Relaxed structures from a DFT study of these cases:
- an O vacancy with added 2 H near the interface of amorphous La2O3 on amorphous SiO2
- an O vacancy near the interface of amorphous La2O3 on amorphous SiO2

They can include metastable forms and reference structures, such as a clean host or a free molecule. Learned potentials proposed many of the starting structures, and made any amorphous part.

A periodic cell (H2La36O123Si35, charge +3, net moment 1 μB), relaxed in r2SCAN:
196
Lattice="11 0 0 0 11 0 0 0 26.0342" pbc="T T T"
O 5.73 8.252 0.231
O 4.693 5.879 0.318
La 1.238 0.875 0.386
O 0.792 8.115 0.375
O 7.288 0.048 0.556
La 10.412 6.14 0.724
O 9.856 0.527 0.847
La 8.569 3.038 0.757
O 2.731 3.29 0.751
O 0.096 3.562 0.855
O 2.889 10.474 1.123
La 2.764 7.131 1.423
O 6.013 3.31 1.47
O 8.668 5.074 2.189
La 7.045 9.194 2.259
O 5.28 10.697 2.447
O 0.845 6.157 2.569
La 6.172 5.39 2.672
O 1.243 1.235 2.827
O 8.515 2.199 2.889
O 3.848 5.676 3.141
La 2.277 3.891 3.159
La 10.073 0.326 3.312
O 2.541 8.394 3.346
La 6.329 1.661 3.397
O 9.237 8.879 3.352
La 2.98 10.701 3.51
O 6.245 7.622 3.773
La 0.321 7.799 4.169
O 7.838 10.465 4.28
O 6.704 4.035 4.445
La 9.27 4.14 4.357
O 3.429 2.436 4.617
O 0.712 10.237 4.882
O 0.762 4.075 4.967
O 10.024 1.889 5.061
La 4.038 7.427 5.073
La 7.696 8.273 5.609
O 6.356 1.34 5.681
La 1.21 1.868 5.741
O 9.174 6.386 5.717
O 3.543 9.901 5.851
O 1.588 7.524 6.079
La 5.185 3.482 6.221
O 3.913 5.47 6.388
La 8.511 0.992 6.536
O 5.67 8.011 6.755
La 1.631 5.324 7.016
La 1.54 9.703 7.043
O 7.848 9.946 7.447
O 8.768 3.162 7.563
La 5.124 10.37 7.559
O 10.77 0.392 7.712
O 1.661 2.936 7.707
La 8.668 5.606 8.029
O 6.359 4.768 8.083
O 5.173 1.888 8.231
H 7.568 8.409 8.505
O 2.951 10.807 8.574
O 10.892 5.248 8.654
La 4.979 6.604 8.753
O 2.755 6.024 9.015
La 10.596 2.777 9.134
O 7.971 7.765 9.124
La 7.025 2.847 9.323
La 9.543 9.957 9.317
La 3.152 2.174 9.392
O 4.961 8.942 9.591
O 8.908 1.252 9.98
O 8.585 4.448 10.213
O 0.356 8.813 10.427
La 1.154 5.86 10.581
O 1.217 3.475 10.692
La 2.778 9.737 10.816
O 2.557 0.951 11.195
O 5.934 6.422 11.161
O 4.157 3.552 11.386
La 6.447 8.679 11.427
O 8.601 9.82 11.435
H 3.002 7.323 11.496
O 6.545 2.229 11.573
La 8.01 5.27 12.203
La 8.528 1.056 12.309
Si 5.349 2.994 12.344
O 4.955 10.39 12.276
La 1.985 2.541 12.681
O 10.617 6.205 12.679
La 10.334 8.717 12.697
La 4.35 5.97 12.895
O 10.985 1.39 12.983
O 5.947 4.267 13.149
O 1.929 5.046 13.115
O 1.603 9.562 13.064
O 8.845 3.301 13.248
O 8.178 7.599 13.246
O 4.598 1.909 13.33
Si 4.828 0.295 13.594
Si 0.567 5.566 13.841
O 5.698 7.662 13.803
O 9.6 10.565 14.064
Si 10.665 0.712 14.441
O 3.488 10.963 14.428
O 6.213 0.207 14.488
Si 7.149 7.711 14.516
Si 2.128 10.09 14.488
O 10.815 4.362 14.64
Si 9.482 3.403 14.726
O 0.941 6.744 14.93
O 1.016 0.115 15.139
O 9.967 1.948 15.283
O 3.529 6.292 15.422
O 2.47 8.811 15.425
O 7.385 9.049 15.402
O 7.463 6.464 15.518
O 8.317 4.014 15.686
Si 2.214 7.274 15.78
Si 6.73 10.449 15.852
O 5.654 4.724 16.134
Si 7.261 5.078 16.312
Si 4.245 5.348 16.61
O 7.793 0.353 16.677
O 5.445 10.196 16.806
O 3.118 4.232 16.933
O 2.076 7.199 17.389
O 0.931 2.873 17.701
O 7.602 5.146 17.904
O 4.484 6.327 17.875
Si 8.248 1.115 18.028
O 9.858 1.301 18.106
O 7.532 2.566 18.165
Si 2.336 3.521 18.165
Si 3.34 7.364 18.415
O 3.897 8.858 18.442
Si 5.157 9.847 18.355
O 3.342 2.374 18.679
Si 10.722 2.522 18.73
Si 8.111 3.925 18.847
O 9.729 3.798 18.912
O 6.492 9.145 18.999
O 4.786 0.2 19.171
O 1.905 4.577 19.33
O 7.823 0.327 19.369
Si 3.728 1.25 19.765
O 2.899 6.931 19.886
Si 7.518 9.894 20.01
O 0.364 2.139 20.18
O 2.402 0.46 20.261
O 8.94 9.177 20.342
O 7.557 4.088 20.364
Si 2.467 5.512 20.519
Si 1.062 0.953 21.037
O 4.387 2.071 21.018
O 3.767 4.73 21.067
O 10.978 10.776 21.17
O 0.259 8.184 21.262
Si 10.187 9.392 21.372
O 6.656 10.09 21.371
O 1.46 5.912 21.741
Si 4.361 3.462 21.832
Si 7.395 3.869 21.94
Si 1.28 7.449 22.277
O 2.795 8.094 22.32
O 5.823 3.856 22.366
O 1.585 1.491 22.487
O 7.982 2.434 22.466
O 8.045 5.108 22.753
O 9.546 9.407 22.859
Si 6.242 10.05 22.895
O 3.49 3.259 23.205
O 4.702 9.657 23.259
O 6.382 0.522 23.565
Si 3.776 8.342 23.553
Si 2.409 2.126 23.711
O 7.121 8.956 23.701
Si 7.512 1.684 23.829
O 0.76 7.687 23.801
O 4.752 7.12 23.967
Si 8.697 8.717 24.014
Si 8.237 5.685 24.242
O 8.973 7.142 24.2
O 8.779 0.945 24.555
O 1.313 2.934 24.639
O 3.27 1.226 24.752
O 0.803 10.27 24.808
O 6.894 2.715 24.888
O 2.927 8.667 24.924
O 6.807 5.953 25.012
Si 1.211 8.759 24.987
O 9.128 4.785 25.203
Si 5.528 6.898 25.396
O 8.999 9.387 25.468
La 4.851 3.631 25.575
O 1.557 5.473 25.815
Si 8.735 10.954 25.873
Si 1.416 3.896 25.995
La 4.717 10.592 25.993

A periodic cell (H2La36O123Si35, charge +4), relaxed in r2SCAN:
196
Lattice="11 0 0 0 11 0 0 0 26.0342" pbc="T T T"
La 4.882 10.511 0.005
O 4.755 5.789 0.228
La 1.327 0.916 0.313
O 0.93 8.194 0.329
O 5.821 8.159 0.258
O 2.772 3.436 0.633
O 7.436 10.89 0.595
La 8.748 2.998 0.73
O 9.989 0.46 0.825
O 0.185 3.387 0.839
La 10.296 6.428 0.758
O 2.978 10.53 1.047
La 2.797 7.027 1.256
O 5.992 3.175 1.459
O 8.701 4.935 2.159
La 7.305 9.018 2.313
O 0.93 6.077 2.437
O 5.348 10.612 2.441
O 9.488 8.18 2.461
La 6.257 5.29 2.553
O 1.355 1.231 2.884
O 8.558 2.064 2.901
La 2.226 3.913 3.007
O 3.923 5.614 3.099
O 2.655 8.303 3.243
La 10.153 0.232 3.267
La 6.369 1.575 3.293
La 2.994 10.597 3.378
O 6.33 7.449 3.806
La 0.249 7.652 3.997
La 9.312 4.07 4.306
O 6.77 3.964 4.379
O 8.112 10.162 4.416
O 3.447 2.735 4.638
O 0.576 9.911 4.629
La 4.055 7.264 4.837
O 0.787 4.189 4.916
O 10.206 1.816 5.051
La 1.436 1.894 5.638
O 9.143 6.225 5.608
O 6.197 1.288 5.672
La 7.642 8.142 5.718
O 3.022 10.89 5.896
O 1.682 7.487 5.99
La 5.198 3.522 6.061
La 8.52 0.878 6.33
O 3.926 5.546 6.468
O 5.419 8.294 6.63
La 1.537 5.347 6.878
La 1.381 9.595 6.887
La 4.967 10.826 7.271
O 8.744 3.017 7.55
O 10.419 10.786 7.608
O 1.516 2.974 7.741
La 8.635 5.62 7.925
O 6.274 4.818 8.128
O 8.209 7.915 8.081
O 7.25 0.139 8.237
O 4.857 2.1 8.168
La 4.914 6.641 8.432
O 10.891 5.474 8.597
O 3.114 9.754 8.686
La 7.043 2.545 9.125
La 10.566 2.921 9.213
O 2.854 5.65 9.151
La 9.072 9.866 9.241
La 3.197 3.171 9.368
O 9.143 1.325 10.215
O 8.609 4.417 10.168
La 1.041 6.198 10.493
O 2.328 1.444 10.725
O 0.08 8.879 10.697
La 2.24 10.184 10.673
O 1.025 3.889 10.804
O 5.388 7.099 10.959
H 3.678 7.707 11.122
O 6.519 2.334 11.528
O 4.131 3.784 11.601
O 2.845 7.764 11.644
O 8.303 9.831 11.575
La 6.216 8.918 11.96
La 8.226 5.182 12.163
La 8.557 1.148 12.322
O 4.597 10.61 12.311
Si 5.416 3.138 12.384
La 1.916 2.749 12.579
O 10.604 6.293 12.746
La 10.082 8.775 12.794
La 4.248 6.008 12.869
H 2.222 8.783 12.919
O 0.241 1.248 13.092
O 6.092 4.452 13.066
O 1.948 5.168 13.197
O 1.674 9.541 13.247
O 9.065 3.337 13.272
O 8.04 7.515 13.266
O 4.667 2.093 13.429
Si 4.71 0.473 13.665
Si 0.589 5.697 13.902
O 5.627 7.652 13.966
O 9.531 10.693 14.113
O 6.123 0.12 14.438
Si 10.702 0.717 14.534
O 3.369 0.222 14.557
Si 7.114 7.645 14.622
Si 2.177 10.152 14.728
Si 9.591 3.476 14.8
O 10.859 4.514 14.755
O 0.996 6.921 14.934
O 10.12 2.031 15.324
O 7.428 9.063 15.347
O 0.898 10.92 15.335
O 3.551 6.269 15.426
O 2.709 8.835 15.476
O 8.337 4.02 15.672
O 7.49 6.479 15.66
Si 2.302 7.305 15.82
Si 6.734 10.442 15.831
O 5.686 4.696 16.137
Si 7.282 5.046 16.373
O 7.8 0.392 16.588
Si 4.279 5.331 16.622
O 5.489 10.151 16.812
O 3.15 4.23 16.949
O 2.127 7.228 17.412
O 0.983 2.861 17.694
O 4.537 6.339 17.856
Si 8.293 1.093 17.976
O 9.904 1.282 18.032
O 7.63 5.095 17.951
O 7.57 2.532 18.149
Si 2.388 3.492 18.183
Si 3.401 7.363 18.44
Si 5.228 9.824 18.382
O 3.95 8.858 18.471
O 3.41 2.338 18.644
Si 10.77 2.479 18.712
O 9.769 3.747 18.913
Si 8.152 3.866 18.881
O 6.551 9.097 19.008
O 4.884 0.196 19.163
O 7.895 0.26 19.287
O 1.976 4.526 19.37
Si 3.811 1.238 19.754
O 2.952 6.902 19.888
Si 7.617 9.848 19.986
O 0.416 2.073 20.145
O 2.491 0.435 20.234
O 9.044 9.128 20.266
O 7.595 4.006 20.388
Si 2.562 5.478 20.538
Si 1.143 0.908 21.012
O 4.469 2.073 20.99
O 3.918 4.741 21.017
O 0.083 10.711 21.119
O 0.354 8.118 21.211
Si 10.286 9.33 21.312
O 6.807 10.097 21.366
Si 4.447 3.459 21.813
O 1.573 5.873 21.771
Si 7.473 3.789 21.973
Si 1.379 7.428 22.259
O 2.898 8.065 22.285
O 1.661 1.467 22.449
O 5.902 3.789 22.416
O 8.07 2.352 22.468
O 8.154 5.017 22.765
O 9.617 9.365 22.781
Si 6.348 10.032 22.88
O 3.507 3.301 23.136
O 4.804 9.635 23.184
Si 3.888 8.328 23.508
O 6.46 0.49 23.59
Si 2.46 2.149 23.668
O 7.217 8.94 23.699
Si 7.62 1.623 23.85
O 0.851 7.737 23.762
O 4.864 7.111 23.935
Si 8.799 8.674 23.956
O 9.068 7.098 24.116
Si 8.348 5.639 24.235
O 8.875 0.86 24.561
O 1.331 2.948 24.563
O 3.363 1.307 24.725
O 0.94 10.325 24.721
O 7.042 2.675 24.909
O 3.045 8.67 24.878
Si 1.331 8.813 24.93
O 6.918 5.923 24.997
O 9.243 4.804 25.246
Si 5.621 6.841 25.366
O 9.167 9.313 25.404
La 4.909 3.52 25.497
O 1.396 5.518 25.739
Si 1.381 3.939 25.909
Si 8.866 10.854 25.87

A periodic cell (H2La36O123Si35, charge +4), relaxed in r2SCAN:
196
Lattice="11 0 0 0 11 0 0 0 26.0342" pbc="T T T"
O 4.698 5.861 0.31
O 0.926 8.144 0.293
O 5.805 8.194 0.3
La 1.387 0.772 0.36
O 7.456 10.894 0.571
La 8.752 2.971 0.716
O 2.825 3.239 0.675
La 10.501 6.23 0.676
O 10.006 0.507 0.788
O 0.204 3.472 0.909
O 3.064 10.292 1.049
La 2.857 7.304 1.359
O 6.087 3.368 1.508
O 8.831 5.058 2.119
O 5.411 10.786 2.42
O 1.038 6.172 2.476
La 7.298 9.155 2.463
La 6.431 5.457 2.631
O 9.559 8.681 2.755
O 1.384 0.978 2.866
O 8.608 2.103 2.871
La 2.557 4.051 2.981
O 4.106 5.76 3.232
La 10.131 0.132 3.259
La 6.404 1.733 3.342
O 2.686 8.425 3.398
La 3.207 10.674 3.361
O 6.386 7.658 4.043
La 0.198 7.659 4.131
La 9.62 4.089 4.167
O 3.741 2.604 4.407
O 6.954 4.135 4.417
O 7.922 10.445 4.444
O 1.108 4.083 4.805
O 10.327 1.883 4.987
La 4.066 7.373 5.003
O 0.273 9.917 5
La 1.566 1.872 5.504
O 9.912 5.981 5.601
O 6.284 1.515 5.756
La 5.316 3.711 6.044
La 7.493 8.63 6.05
O 3.073 10.844 5.955
O 1.742 7.572 6.114
La 8.628 1.082 6.303
O 3.916 5.571 6.52
La 1.495 5.338 6.824
O 5.294 8.383 6.938
La 1.317 9.67 6.961
La 5.096 0.105 7.192
O 1.673 2.923 7.614
O 8.842 3.095 7.596
O 7.404 10.538 7.614
La 8.854 5.669 7.778
O 10.622 0.287 7.864
O 8.726 7.996 7.918
O 6.4 4.96 7.972
H 3.915 8.994 8.107
O 5.021 2.221 8.222
O 10.954 5.267 8.601
La 4.897 6.541 8.615
O 3.382 9.497 8.758
La 10.701 2.6 9.033
La 7.128 2.954 9.234
O 2.896 5.518 9.234
La 9.214 9.935 9.231
La 3.193 3.067 9.396
O 8.925 1.394 10.106
O 8.43 4.7 10.158
La 1.014 5.947 10.546
O 0.122 9.015 10.586
O 2.367 1.27 10.732
O 1.051 3.668 10.738
La 2.296 10.02 10.885
O 5.73 6.833 11.052
O 6.478 2.377 11.516
O 8.3 9.825 11.464
O 4.087 3.765 11.598
O 2.764 7.607 11.731
La 6.253 8.832 11.941
La 8.05 5.326 12.204
La 8.487 1.171 12.292
O 4.614 10.523 12.286
Si 5.359 3.122 12.405
H 2.281 7.99 12.489
La 1.906 2.627 12.603
O 10.544 6.275 12.697
La 10.135 8.8 12.75
La 4.215 6.007 12.852
O 0.051 1.349 13.051
O 5.997 4.412 13.145
O 1.459 9.628 13.145
O 8.88 3.371 13.246
O 1.833 5.057 13.152
O 8.048 7.631 13.34
O 4.608 2.024 13.38
Si 4.648 0.404 13.638
Si 0.496 5.642 13.871
O 5.618 7.644 13.972
O 9.45 10.675 14.056
O 3.251 0.194 14.436
O 6.038 0.091 14.463
Si 10.588 0.734 14.5
Si 2.01 10.147 14.576
O 10.718 4.499 14.727
Si 7.084 7.684 14.676
Si 9.444 3.47 14.762
O 0.923 6.863 14.892
O 0.819 0.005 15.292
O 9.951 2.019 15.293
O 3.473 6.278 15.398
O 2.556 8.847 15.376
O 7.34 9.066 15.472
O 8.226 3.994 15.693
O 7.458 6.47 15.657
Si 2.213 7.321 15.766
Si 6.636 10.46 15.878
O 5.609 4.718 16.14
Si 7.205 5.05 16.383
O 7.702 0.427 16.614
Si 4.195 5.345 16.602
O 3.079 4.227 16.932
O 5.38 10.198 16.852
O 2.055 7.267 17.366
O 0.926 2.837 17.699
O 4.448 6.351 17.837
Si 8.221 1.107 18
O 9.831 1.297 18.041
O 7.556 5.103 17.963
O 7.495 2.54 18.21
Si 2.342 3.461 18.163
Si 3.309 7.37 18.417
Si 5.157 9.822 18.415
O 3.881 8.855 18.51
O 3.377 2.312 18.618
Si 10.707 2.486 18.719
O 9.712 3.762 18.917
Si 8.094 3.886 18.898
O 6.502 9.088 18.994
O 4.835 0.175 19.239
O 7.847 0.248 19.303
O 1.941 4.473 19.37
Si 3.748 1.236 19.763
O 2.851 6.873 19.854
Si 7.591 9.816 19.964
O 2.416 0.445 20.229
O 0.341 2.082 20.163
O 9.03 9.107 20.228
O 7.553 4.053 20.413
Si 2.495 5.451 20.525
Si 1.078 0.918 21.022
O 4.38 2.086 21.005
O 3.84 4.745 21.076
O 0.015 10.723 21.142
O 0.365 8.14 21.184
Si 10.257 9.315 21.291
O 6.809 10.018 21.368
O 1.487 5.843 21.743
Si 4.375 3.454 21.853
Si 7.407 3.822 21.99
Si 1.358 7.4 22.227
O 2.903 7.976 22.278
O 5.838 3.79 22.436
O 1.622 1.459 22.46
O 8.022 2.395 22.491
O 8.047 5.064 22.799
O 9.579 9.288 22.756
Si 6.34 9.994 22.874
O 3.479 3.256 23.206
O 4.796 9.587 23.173
Si 3.892 8.268 23.497
O 6.439 0.467 23.556
Si 2.448 2.068 23.702
O 0.82 7.688 23.734
Si 7.58 1.615 23.845
O 7.204 8.941 23.752
O 4.898 7.087 23.963
Si 8.79 8.659 23.981
O 9.028 7.083 24.202
Si 8.297 5.631 24.281
O 8.856 0.87 24.535
O 1.327 2.83 24.649
O 3.353 1.176 24.715
O 0.946 10.277 24.706
O 3.027 8.605 24.847
O 6.973 2.616 24.944
Si 1.325 8.76 24.888
O 6.887 5.886 25.11
O 9.235 4.743 25.206
Si 5.601 6.861 25.43
O 9.212 9.335 25.391
La 4.944 3.627 25.546
O 1.583 5.412 25.774
Si 8.886 10.866 25.85
Si 1.461 3.836 25.97
La 4.958 10.531 25.973

A periodic cell (H2La36O123Si35, charge +4), relaxed in r2SCAN:
196
Lattice="11 0 0 0 11 0 0 0 26.0342" pbc="T T T"
La 1.374 0.876 0.347
O 4.736 5.845 0.312
O 0.941 8.228 0.319
O 5.81 8.2 0.309
O 7.473 10.898 0.621
La 8.799 3.026 0.739
O 2.813 3.381 0.71
O 10.025 0.505 0.817
La 10.342 6.485 0.807
O 0.232 3.393 0.939
O 3.041 10.449 1.021
La 2.808 7.198 1.357
O 6.051 3.287 1.499
O 8.749 4.979 2.205
La 7.264 9.039 2.411
O 5.391 10.709 2.388
O 0.949 6.178 2.525
O 9.484 8.261 2.495
La 6.307 5.374 2.631
O 1.338 0.992 2.932
O 8.609 2.071 2.893
La 2.29 4.038 3.03
La 10.129 0.112 3.249
O 3.962 5.668 3.208
La 6.425 1.638 3.256
La 3.191 10.643 3.338
O 2.76 8.416 3.354
O 6.289 7.547 3.991
La 10.968 7.482 4.209
La 9.363 4.03 4.283
O 6.816 3.987 4.396
O 7.962 10.265 4.357
O 3.484 2.721 4.59
O 0.817 4.189 4.91
O 10.259 1.776 4.99
La 4.003 7.289 4.972
O 0.036 9.716 4.987
O 9.255 6.236 5.536
O 6.172 1.34 5.645
La 1.469 1.851 5.562
O 2.943 10.8 5.876
La 7.516 8.371 5.979
La 5.226 3.553 6.059
O 1.641 7.453 6.092
La 8.549 0.914 6.272
O 3.914 5.497 6.602
La 1.575 5.248 6.904
O 5.269 8.258 6.875
La 1.239 9.592 6.897
La 5.04 10.927 7.122
O 8.71 2.97 7.499
O 7.365 10.403 7.578
O 1.599 2.843 7.692
La 8.704 5.558 7.829
O 10.558 0.182 7.858
O 6.323 4.806 8.04
H 3.796 8.868 7.999
O 8.459 7.831 8.096
O 4.947 2.043 8.192
O 10.894 5.178 8.508
La 4.886 6.462 8.624
O 3.272 9.471 8.562
La 10.528 2.544 9.052
La 7.035 2.799 9.229
La 9.16 9.804 9.198
La 3.139 2.918 9.437
O 2.839 5.552 9.393
O 8.738 1.253 10.097
O 8.613 4.437 10.094
La 0.775 5.835 10.472
O 0.183 8.633 10.516
O 0.993 3.515 10.675
La 2.32 9.781 10.827
O 2.534 1.131 10.855
O 6.041 6.475 10.998
O 8.377 9.685 11.421
O 3.879 8.206 11.51
O 6.513 2.745 11.588
O 3.994 3.78 11.59
La 6.232 8.693 11.703
La 7.897 5.163 12.09
La 8.261 1.021 12.312
O 5.73 10.927 12.339
Si 5.277 3.288 12.476
La 4.049 6.113 12.502
La 1.867 2.552 12.58
O 10.406 6.221 12.692
La 10.113 8.693 12.699
O 10.935 1.366 12.879
O 1.772 5.162 12.936
O 1.393 9.516 13.012
O 5.763 4.623 13.247
O 8.745 3.249 13.283
O 7.858 7.562 13.308
O 4.616 2.123 13.433
Si 4.984 0.538 13.622
Si 0.457 5.615 13.784
O 3.53 10.862 13.926
O 9.573 10.581 14.055
O 5.523 7.808 14.151
Si 2.138 10.089 14.315
Si 10.662 0.728 14.36
O 10.798 4.361 14.576
Si 9.457 3.406 14.719
Si 7.12 7.759 14.727
H 4.843 8.171 14.739
O 6.105 0.46 14.804
O 0.909 6.796 14.854
O 1.103 0.175 14.987
O 10.012 1.961 15.247
O 2.622 8.799 15.197
O 3.502 6.267 15.316
O 7.369 9.193 15.399
O 8.347 4.099 15.7
Si 2.223 7.295 15.672
O 7.436 6.58 15.755
Si 6.717 10.553 16.006
O 5.686 4.733 16.173
Si 7.274 5.096 16.407
Si 4.248 5.368 16.543
O 7.837 0.364 16.812
O 3.133 4.265 16.924
O 5.449 10.148 16.912
O 2.09 7.348 17.276
O 0.987 2.875 17.717
O 4.474 6.433 17.743
O 7.63 5.144 17.987
Si 8.319 1.141 18.145
O 9.923 1.33 18.156
Si 2.413 3.49 18.16
O 7.59 2.582 18.254
Si 3.326 7.421 18.356
O 3.915 8.892 18.545
Si 5.205 9.842 18.483
O 3.442 2.327 18.591
Si 10.791 2.553 18.773
O 9.794 3.83 18.947
Si 8.175 3.941 18.931
O 6.568 9.147 19.059
O 4.886 0.212 19.278
O 2.021 4.484 19.385
O 7.907 0.342 19.474
Si 3.801 1.29 19.777
O 2.846 6.912 19.781
Si 7.639 9.873 20.048
O 0.427 2.173 20.22
O 2.473 0.508 20.267
O 9.078 9.158 20.276
O 7.633 4.103 20.446
Si 2.548 5.509 20.511
O 4.425 2.18 20.992
Si 1.137 0.983 21.064
O 3.923 4.856 21.061
O 0.413 8.206 21.209
O 0.065 10.793 21.169
Si 10.31 9.383 21.329
O 6.828 10.035 21.435
O 1.541 5.901 21.732
Si 4.429 3.55 21.84
Si 7.467 3.845 22.017
Si 1.404 7.451 22.243
O 2.954 8.018 22.287
O 5.892 3.847 22.441
O 1.667 1.517 22.505
O 8.05 2.397 22.502
O 8.136 5.053 22.85
O 9.621 9.36 22.791
Si 6.365 10.032 22.938
O 3.5 3.373 23.172
O 4.823 9.622 23.238
Si 3.921 8.293 23.528
O 6.452 0.511 23.61
Si 2.48 2.199 23.713
O 0.871 7.745 23.749
O 7.239 8.982 23.802
Si 7.611 1.648 23.874
O 4.915 7.098 23.976
Si 8.829 8.7 23.998
O 9.075 7.124 24.183
Si 8.355 5.669 24.314
O 8.871 0.88 24.569
O 1.355 2.972 24.64
O 3.404 1.347 24.746
O 1.001 10.34 24.705
O 3.061 8.634 24.881
Si 1.359 8.819 24.912
O 7.035 2.683 24.953
O 6.938 5.939 25.118
O 9.284 4.839 25.3
Si 5.625 6.866 25.439
O 9.243 9.351 25.423
La 4.929 3.589 25.548
O 1.469 5.518 25.873
Si 8.895 10.879 25.885
Si 1.427 3.935 26.002
La 4.944 10.54 25.986

A periodic cell (H2La36O123Si35, charge +3, net moment 1 μB), relaxed in r2SCAN:
196
Lattice="11 0 0 0 11 0 0 0 26.0342" pbc="T T T"
O 0.747 8.1 0.212
La 1.258 0.683 0.344
O 5.724 8.226 0.275
O 4.631 5.887 0.495
O 7.333 10.885 0.526
O 2.767 3.197 0.657
La 10.459 6.086 0.663
O 9.882 0.457 0.798
La 8.643 2.866 0.765
O 0.116 3.432 0.867
O 2.91 10.113 1.043
La 2.728 7.401 1.248
O 5.92 3.331 1.606
O 8.808 4.971 2.126
O 1.029 6.198 2.422
La 7.173 9.12 2.39
O 5.278 10.702 2.358
O 1.219 0.852 2.696
O 8.531 2.066 2.896
La 6.546 5.32 2.9
La 2.81 3.804 3.007
O 9.416 8.673 2.972
La 10.04 0.072 3.311
La 6.196 1.575 3.418
O 2.913 8.216 3.367
La 3.038 10.593 3.386
O 6.351 7.554 3.917
O 3.676 2.01 3.982
La 9.751 3.941 4.087
La 0.238 7.638 4.11
O 4.452 5.133 4.151
O 7.7 10.573 4.31
O 1.232 3.781 4.646
O 7.271 4.078 4.669
O 0.58 9.928 4.845
O 10.277 1.735 5.086
La 4.132 7.282 5.106
O 10.179 5.813 5.506
La 1.534 1.62 5.569
O 6.019 1.572 5.812
La 7.575 8.71 5.898
O 1.83 7.421 5.966
O 3.123 10.77 6.068
La 8.291 1.34 6.206
La 5.429 3.902 6.223
La 1.39 5.194 6.563
O 5.443 8.441 6.717
La 1.421 9.457 7.035
O 3.757 5.411 7.239
O 7.513 10.562 7.419
La 4.999 10.928 7.429
O 1.729 2.867 7.525
O 8.843 3.134 7.622
O 9.069 8.091 7.577
La 8.898 5.71 7.708
O 6.58 5.1 7.888
O 10.939 0.147 8.131
O 5.101 2.382 8.372
O 0.08 5.161 8.434
O 3.231 9.149 8.587
La 4.662 7.097 8.787
La 10.729 2.466 8.945
La 9.162 9.922 9.097
La 3.266 3.582 9.206
La 7.162 3.18 9.323
O 8.826 1.432 10.062
O 8.777 4.91 10.142
O 2.934 5.966 10.103
O 1.214 3.439 10.549
La 0.58 5.875 10.53
O 0.229 8.391 10.597
O 2.991 1.11 10.739
La 2.329 9.639 10.695
H 3.947 1.021 10.875
O 6.031 6.583 11.011
O 8.539 9.803 11.408
O 4.116 3.772 11.522
O 4.002 8.415 11.501
O 6.664 2.896 11.667
La 6.312 8.852 11.67
La 7.924 5.337 12.186
O 5.827 0.094 12.348
La 8.366 1.122 12.257
La 4.022 6.201 12.298
La 2.046 2.654 12.5
Si 5.369 3.391 12.498
La 10.162 8.745 12.726
O 10.376 6.241 12.771
O 0.136 1.481 12.893
O 1.709 5.097 12.97
O 1.456 9.587 12.976
O 8.883 3.359 13.27
O 5.753 4.75 13.263
O 7.899 7.644 13.334
O 4.697 2.225 13.462
Si 5.048 0.631 13.641
Si 0.449 5.642 13.843
O 3.582 10.961 13.905
O 9.658 10.706 13.996
O 5.53 7.852 14.156
Si 10.773 0.816 14.342
Si 2.207 10.145 14.277
Si 7.106 7.783 14.729
H 4.839 8.201 14.738
Si 9.496 3.465 14.75
O 10.772 4.504 14.772
O 0.955 6.891 14.807
O 6.114 0.491 14.86
O 1.168 0.194 15.005
O 10.088 2.021 15.244
O 2.705 8.846 15.158
O 3.505 6.279 15.328
O 7.381 9.195 15.45
Si 2.268 7.353 15.641
O 8.294 4.048 15.706
O 7.415 6.557 15.719
Si 6.675 10.532 16.035
O 5.657 4.706 16.183
Si 7.244 5.081 16.388
Si 4.207 5.328 16.52
O 7.754 0.319 16.913
O 3.091 4.196 16.851
O 5.363 10.093 16.874
O 2.083 7.396 17.245
O 0.937 2.775 17.682
O 4.402 6.333 17.78
O 7.611 5.135 17.972
Si 2.361 3.425 18.083
Si 8.249 1.116 18.218
O 9.855 1.28 18.196
O 7.538 2.566 18.296
Si 3.281 7.364 18.36
Si 5.16 9.795 18.451
O 3.392 2.281 18.564
O 3.912 8.809 18.601
Si 10.749 2.506 18.762
O 9.77 3.799 18.926
Si 8.149 3.935 18.922
O 6.561 9.141 18.978
O 4.826 0.163 19.247
O 1.936 4.438 19.28
O 7.843 0.343 19.571
Si 3.716 1.22 19.738
O 2.753 6.838 19.767
Si 7.575 9.833 20.039
O 2.378 0.423 20.189
O 0.382 2.13 20.216
O 9.013 9.116 20.255
O 7.623 4.111 20.442
Si 2.419 5.421 20.454
Si 1.071 0.908 21.034
O 4.306 2.081 20.99
O 3.732 4.729 21.088
O 0.363 8.175 21.144
O 10.968 10.747 21.185
Si 10.235 9.32 21.318
O 6.708 9.878 21.399
O 1.365 5.804 21.637
Si 4.306 3.443 21.849
Si 7.36 3.832 21.994
Si 1.301 7.346 22.17
O 2.87 7.847 22.267
O 5.78 3.812 22.361
O 1.652 1.399 22.467
O 7.929 2.391 22.513
O 7.952 5.07 22.845
O 9.537 9.202 22.775
Si 6.263 9.905 22.909
O 3.469 3.21 23.235
O 4.725 9.482 23.218
O 6.37 0.399 23.536
Si 3.805 8.169 23.523
Si 2.433 2.021 23.726
O 0.726 7.611 23.663
Si 7.475 1.579 23.845
O 7.144 8.852 23.761
Si 8.728 8.596 24.005
O 4.765 6.98 24.065
Si 8.191 5.585 24.343
O 8.956 7.026 24.296
O 8.767 0.849 24.525
O 1.282 2.763 24.641
O 0.815 10.224 24.618
O 3.308 1.113 24.743
O 2.878 8.548 24.812
Si 1.179 8.708 24.812
O 6.836 2.55 24.954
O 9.104 4.647 25.234
O 6.779 5.84 25.177
O 9.113 9.309 25.404
Si 5.512 6.833 25.526
La 4.893 3.65 25.629
O 1.519 5.346 25.707
Si 8.774 10.841 25.837
Si 1.399 3.777 25.96
La 4.83 10.531 25.996
